## monoclinic ordered BaMg0.5Zn0.5Ag3 (space group C2/m)
r2SCAN meta-GGA results
spectral extent of optical hyperbolicity: 0.00 eV
average imaginary part of the interband relative permittivity (800–2500 nm): 40

## Mg4IrAu3 (space group P4/mmm)
r2SCAN meta-GGA results
spectral extent of optical hyperbolicity: 0.00 eV
average imaginary part of the interband relative permittivity (800–2500 nm): 48

## tetragonal MgZr2Rh (space group P4mm)
r2SCAN meta-GGA results
spectral extent of optical hyperbolicity: 0.00 eV
average imaginary part of the interband relative permittivity (800–2500 nm): 43

## orthorhombic Sc2TiRh3 (space group Cmmm)
r2SCAN meta-GGA results
spectral extent of optical hyperbolicity: 0.00 eV
average imaginary part of the interband relative permittivity (800–2500 nm): 30

## tetragonal V3Mn2Rh (space group P4/mmm)
r2SCAN meta-GGA results
spectral extent of optical hyperbolicity: 0.00 eV
average imaginary part of the interband relative permittivity (800–2500 nm): 40

## monoclinic Ca2Zn2In (space group C2/m)
r2SCAN meta-GGA results
spectral extent of optical hyperbolicity: 0.00 eV
average imaginary part of the interband relative permittivity (800–2500 nm): 39

## trigonal PtAgAu (space group P3m1)
r2SCAN meta-GGA results
spectral extent of optical hyperbolicity: 0.00 eV
average imaginary part of the interband relative permittivity (800–2500 nm): 33

## AuBiAs (space group P3m1)
r2SCAN meta-GGA results
spectral extent of optical hyperbolicity: 0.00 eV
average imaginary part of the interband relative permittivity (800–2500 nm): 75

## CaMg3Zn3 (space group P21/m)
r2SCAN meta-GGA results
spectral extent of optical hyperbolicity: 0.00 eV
average imaginary part of the interband relative permittivity (800–2500 nm): 52

## SrAu2Al2 (space group I4/mmm)
r2SCAN meta-GGA results
spectral extent of optical hyperbolicity: 0.00 eV
average imaginary part of the interband relative permittivity (800–2500 nm): 37

## tetragonal PdBiSb (space group P4/nmm)
r2SCAN+rVV10 results
spectral extent of optical hyperbolicity: 0.00 eV
average imaginary part of the interband relative permittivity (800–2500 nm): 64

## tetragonal ScAg4 (space group I4/mmm)
r2SCAN meta-GGA results
spectral extent of optical hyperbolicity: 0.00 eV
average imaginary part of the interband relative permittivity (800–2500 nm): 33

## hexagonal Nb2MnFe3 (space group P63/mmc)
r2SCAN meta-GGA results
spectral extent of optical hyperbolicity: 0.00 eV
average imaginary part of the interband relative permittivity (800–2500 nm): 66

## tetragonal YRuCuSi2 (space group I-4m2)
r2SCAN meta-GGA results
spectral extent of optical hyperbolicity: 0.00 eV
average imaginary part of the interband relative permittivity (800–2500 nm): 43

## YSc2MgPt2 (space group P-3m1)
r2SCAN meta-GGA results
spectral extent of optical hyperbolicity: 0.00 eV
average imaginary part of the interband relative permittivity (800–2500 nm): 34

## Mg14ZnSb (space group Amm2)
r2SCAN meta-GGA results
spectral extent of optical hyperbolicity: 0.00 eV
average imaginary part of the interband relative permittivity (800–2500 nm): 89

## CsTlAgCl4 (space group Cmcm)
r2SCAN+rVV10 results
spectral extent of optical hyperbolicity: 0.50 eV
average imaginary part of the interband relative permittivity (800–2500 nm): 4.6

## Dy2Pd2Cd (space group P4/mbm)
r2SCAN meta-GGA results
spectral extent of optical hyperbolicity: 0.00 eV
average imaginary part of the interband relative permittivity (800–2500 nm): 43

## orthorhombic Mg8Zn3Ga2 (space group Cmmm)
r2SCAN meta-GGA results
spectral extent of optical hyperbolicity: 0.00 eV
average imaginary part of the interband relative permittivity (800–2500 nm): 38

## orthorhombic LiMg2In3 (space group Cmmm)
r2SCAN meta-GGA results
spectral extent of optical hyperbolicity: 0.00 eV
average imaginary part of the interband relative permittivity (800–2500 nm): 23

## tetragonal Sr2Pt4Zn3Ge (space group P-4m2)
r2SCAN meta-GGA results
spectral extent of optical hyperbolicity: 0.00 eV
average imaginary part of the interband relative permittivity (800–2500 nm): 38

## tetragonal Sr2RhPd3Bi4 (space group P-4m2)
r2SCAN+rVV10 results
spectral extent of optical hyperbolicity: 0.00 eV
average imaginary part of the interband relative permittivity (800–2500 nm): 30

## tetragonal ScInGa2 (space group P4/mmm)
r2SCAN meta-GGA results
spectral extent of optical hyperbolicity: 0.00 eV
average imaginary part of the interband relative permittivity (800–2500 nm): 29

## trigonal SrMgPd2Ge2 (space group P-3m1)
r2SCAN meta-GGA results
spectral extent of optical hyperbolicity: 0.01 eV
average imaginary part of the interband relative permittivity (800–2500 nm): 21